Calculated properties

formula; space group; case; theory; remark; result
pristine β-Si3N4(0001); -; "surface N atom (bonded to 3 Si; 0.4 Å below the adsorbate-free surface's top heavy atom; N-Si 1.68 to 1.78 Å) beside reacted SF6 (split into F2S (on N) and 4 × F (on Si)), adsorbate coverage of 0.67 per nm²"; r2SCAN on r2SCAN+rVV10 geometries; "the surface is metastable, as it has a lower form; other products may be lower"; "ground-state q_Bader(N) -2.23 e; Bader charge of N with the core hole (hole charge included) -1.69 e"
disilicon dinitride oxide; Cmc2_1, #36; B–C defect pair (BSi–CN), charge -1, spin 1/2, about C1 symmetry, nucleus: O with 2 Si at 1.62 to 1.64 Å, 2.8 Å from the atom with the most spin; r2SCAN on HSE06 geometries; -; "quadrupolar coupling constant χ of oxygen-17 -5.06 MHz; Voronoi spin population of the atom 0.022 electrons"
H at a regular Si–Si bond near the interface of SiO2 on relaxed (unstrained) Si0.5Ge0.5(001); -; located in Si0.5Ge0.5, interface 2 at a distance of 0.7 Å; HISS; "one site in one model; shallow levels aren't counted; the passivant doesn't stay bonded at the defect"; "thermodynamically stable charge state for EF at the Si0.5Ge0.5 valence band maximum 1 e; equilibrium charge state with EF at the conduction band edge of Si0.5Ge0.5 -1 e"
non-crystalline In-Ga oxide of metal composition In:Ga = 3:1; -; "Ga atom (bonded to 4 O; 3.77 Å from the defect) at an O vacancy (charge +2; the missing O was bonded to 3 In and 1 Ga; nearest metals In at 2.1 Å, Ga at 2.4 Å, In at 2.5 Å, In at 2.7 Å and Ga at 3.3 Å)"; LAK on r2SCAN geometries; "such values missed their lab check; a learned potential made the glass; the sign means little, as η is near 1"; ⁷¹Ga quadrupole coupling constant (C_Q) -5.9 MHz
Rh(111) (clean surface); -; ordered monolayer of the sulfonic acid C6H6O3S (R-SO3H → RSO3* + ½ H2, R = phenyl), coverage 3.22 molecules nm⁻², 1 per surface cell; rev-vdW-DF2; this kind of calculation missed its lab check; height of the monolayer's topmost atom above that of the uncoated surface, excluding hydrogen atoms 7.2 angstrom
niobium monoarsenide; I4_1md, #109; unsupported 1.13-nm-thick nanosheet with (112) faces, made, 10 atomic layers thick, different top and bottom surfaces, ordered adsorption of F (3.2 atoms/nm²) on the Nb-terminated top only, conduction along [11-1] at 300 K; PBEsol + non-self-consistent spin-orbit coupling on rescaled r2SCAN geometries; "not checked against measurements; functionals differ widely on its moments"; "ballistic-limit G/W (chemical potential shift Δμ = -0.2 eV) 1.84 G₀/nm; ballistic-limit G/W (chemical potential shift Δμ = -0.1 eV) 2.53 G₀/nm; ballistic-limit G/W (chemical potential shift Δμ = +0.1 eV) 2.77 G₀/nm; ballistic-limit G/W (chemical potential shift Δμ = +0.2 eV) 2.65 G₀/nm"
TiSi; Pnma; Co migration by the vacancy mechanism, on Ti's site, paired with a vacancy of Ti, axes b < c < a, rich limits set by the pure elements or spontaneous vacancies, ignoring other compounds; PBEsol on r2SCAN geometries; "the same calculation in r2SCAN missed its lab check; diffusion in real samples may be far faster"; "Ea for diffusion, equilibrium cv, Ti-rich 6.26 eV; Ea for diffusion, equilibrium cv, Si-rich 4.55 eV"
amorphous multicomponent oxide with In, Ga and Zn cations in a mole ratio of 2:1:3; -; "O atom (bonded to 3 In; 3.69 Å from the defect) at interstitial H (charge +1; as a hydroxyl; nearest metals Zn at 2.4 Å, Zn at 2.5 Å, Zn at 2.6 Å, Ga at 2.9 Å and Zn at 3.2 Å)"; r²SCAN; "not checked against measurements; a learned potential made the glass; includes a lasting rearrangement of the glass; without the cell's charged background, about 0.2 eV higher per unit of positive charge; with the core hole its sign may differ"; "ΔEB(O 1s, initial state) with respect to the pristine-film O average -0.37 eV; initial-state oxygen 1s core-electron binding energy minus that of the same atom without the defect 0.15 eV"
InGaZnO4 (R3m) with Ce on 6.25% of the Ga sites (7.7×10²⁰ cm⁻³); -; crystal with Ga and Zn in separate layers, periodic array of neutral dopants, at the undoped r2SCAN lattice, no spin-orbit coupling; TASK on r2SCAN geometries; "not checked against measurements; its carriers are neither clearly free nor bound"; "mean energy of the third-lowest majority-spin Ce f level in the conduction band (above the valence band edge) 4.68 eV; bottom of the third-lowest majority-spin Ce f level in the conduction band (above the valence band edge) 4.68 eV; top of the third-lowest majority-spin Ce f level in the conduction band (above the valence band edge) 4.69 eV; filling of the third-lowest majority-spin Ce f level in the conduction band 0.0 %; share on Ce of the third-lowest majority-spin Ce f level in the conduction band 97 %"
surface SiH3SiH2 splitting into SiH3 and SiH2, all adsorbed, on Ru/Si-terminated CsCl-type RuSi(110) precovered with 8.2 Si per nm²; -; in-plane cell area 0.97 nm²; optB88-vdW//rev-vdW-DF2; "the same calculation in rev-vdW-DF2 missed its lab check on clean surfaces' barriers; a pose with a barely broken bond is lower; an adsorbed state may be short-lived"; Ea,rev (from separately adsorbed products) 1.21 eV
heavily beryllium-doped germanium (Fd-3m, 3.12% of sites substituted, 1.4×10²¹ cm⁻³); -; non-SOC calculation, ordered array of neutral impurities, host at its undoped r2SCAN lattice constants, conduction band edge defined at L; TASK on r2SCAN geometries; not checked against measurements; E_VBM − EF of the pure host at equal hole concentration with a homogeneous compensating background charge 0.791 eV
CaCu9Cd2; P4/mbm; r2SCAN structure; HSE06 + Boltzmann transport with a constant relaxation time; the same calculation in r2SCAN missed its lab check on Hall coefficients for a constant mean free path; "ordinary low-field Hall coefficient RH for B ∥ a at 295 K (negative for electrons) -1.44 ×10⁻¹⁰ m³/C; low-field ordinary Hall coeff. (295 K, B ∥ c, n-type negative) -1.99 ×10⁻¹⁰ m³/C; orientationally averaged weak-field ordinary Hall coefficient at 295 K -1.62 ×10⁻¹⁰ m³/C"